DFT results

Ga16Lu6Os6Si (R3m) by DFT-r2SCAN => average volume per atom 17 Å³ per atom
Cs2LiFe(AsO4)2 (Pc) by r²SCAN+U => average volume per atom 18 Å³ per atom